Computed values

r²SCAN gives CrTi2MoN4 (P3m1, #156) (remark: doubtful: the average over energy may be far from the value at the Fermi level itself, and can even change the other way) a N(E) within ~0.2 eV of EF of 0.634 states/eV per atom.
N12 predicts that a NbMo4(010) slab (Fmmm, #69) (film 4.5 angstroms in thickness) has a N(E) within ~0.2 eV of EF of 0.942 states/eV per atom.
PBEsol gives the (110) surface of Ta3VW4 (P4/mmm) (6.7 Å film) (remark: doubtful) a N(E) within ~0.2 eV of EF of 0.905 states/eV per atom.
BEEF-vdW predicts that a (10-10) film of CoSn (~10 Å thick, outermost Sn replaced by Si) has a N(E) within ~0.2 eV of EF of 0.935 states/eV per atom, a spin polarization near EF of -43.88 % and a highest spin moment of any atom of 0.544 μB.
HSE06 predicts that a Rh2Ni(10-10) slab (P-3m1, #164) (film 9.1 angstroms in thickness) (remark: doubtful: the run may have ended in a false, metastable or unconverged electronic or spin state) has a N(E) within ~0.2 eV of EF of 0.538 states/eV per atom, a spin polarization near EF of -14.90 % and a highest spin moment of any atom of 1.300 μB.
vdW-DF-cx gives the (010) surface of BaZnGa (Pnma) (7.3 Å film) a N(E) within ~0.2 eV of EF of 0.754 states/eV per atom.
PBEsol gives the (100) surface of CeTiGe (P4/nmm) (6.0 Å film) a N(E) within ~0.2 eV of EF of 2.828 states/eV per atom, a spin polarization near EF of 42.04 % and a highest spin moment of any atom of 0.924 μB.
PBEsol gives an AuIn8(101) slab (I4/mmm, #139) (film 8.2 angstroms in thickness) (remark: doubtful) a N(E) within ~0.2 eV of EF of 0.379 states/eV per atom.
HSE06 predicts that a Ta3WMo(010) slab (C2/m, #12) (film 6.8 angstroms in thickness) has a N(E) within ~0.2 eV of EF of 0.686 states/eV per atom.
WC predicts that a Ni5Si(010) slab (Pmmn, #59) (film 10.9 angstroms in thickness) has a N(E) within ~0.2 eV of EF of 1.256 states/eV per atom, a spin polarization near EF of -41.08 % and a highest spin moment of any atom of 0.311 μB.
r²SCAN gives a FeCo3(11-20) slab (R-3m, #166) (film 3.7 angstroms in thickness) a N(E) within ~0.2 eV of EF of 0.795 states/eV per atom, a spin polarization near EF of -63.76 % and a highest spin moment of any atom of 3.212 μB.
HSE06 predicts that the (110) surface of Ti3Ru (P4/mmm) (4.3 Å film) has a N(E) within ~0.2 eV of EF of 0.771 states/eV per atom.
HISS gives a Ni3GeSe4(100) slab (I-42m, #121) (film 8.1 angstroms in thickness) a N(E) within ~0.2 eV of EF of 0.432 states/eV per atom.
PBEsol gives a BaCaZn2Sn2(11-20) slab (P-3m1, #164) (film 9.3 angstroms in thickness) a N(E) within ~0.2 eV of EF of 0.205 states/eV per atom.
PBEsol gives a (110) film of CoPt5 (about 8 Å thick ({100} on the underlying cubic axes), with Ir for the outermost Co) a N(E) within ~0.2 eV of EF of 1.417 states/eV per atom, a spin polarization near EF of -2.59 % and a highest spin moment of any atom of 2.023 μB.
PBEsol predicts that HfV2B6 (P6/mmm, #191) has a N(E) within ~0.2 eV of EF of 0.378 states/eV per atom.
HSE06 predicts that a Zr2PtGe(010) slab (P2_1/m, #11) (film 7.8 angstroms in thickness) has a N(E) within ~0.2 eV of EF of 0.482 states/eV per atom.
r²SCAN+SOC predicts that a Ti4Mo3(110) slab (C2/m, #12) (film 8.0 angstroms in thickness) has a N(E) within ~0.2 eV of EF of 1.161 states/eV per atom.
PBEsol predicts that a BaZn2Al(11-20) slab (R3m, #160) (film 6.5 angstroms in thickness) (remark: doubtful) has a N(E) within ~0.2 eV of EF of 0.731 states/eV per atom.
PBEsol gives a ZrTa3Ga2(110) slab (Fmm2, #42) (film 6.7 angstroms in thickness) a N(E) within ~0.2 eV of EF of 0.929 states/eV per atom.
HSE06 gives a (0001) film of RuIr2Co2 (thickness: approx. 10 Å, indexing: ordered cell, substitution: Ag for outermost Ir) a N(E) within ~0.2 eV of EF of 0.351 states/eV per atom, a spin polarization near EF of -16.62 % and a highest spin moment of any atom of 2.109 μB.
vdW-DF2 gives a BaAl2Ge2(100) slab (I4/mmm, #139) (film 6.4 angstroms in thickness) (remark: doubtful) a N(E) within ~0.2 eV of EF of 0.431 states/eV per atom.
MS0 predicts that a (001) film of Ti2Rh3 (~8 Å thick, outermost Rh replaced by Co) (remark: doubtful) has a N(E) within ~0.2 eV of EF of 0.525 states/eV per atom, a spin polarization near EF of 22.55 % and a highest spin moment of any atom of 1.429 μB.
PBEsol predicts that an Y3Au2Ge4(001) slab (C2/m, #12) (film 16.0 angstroms in thickness) has a N(E) within ~0.2 eV of EF of 0.378 states/eV per atom.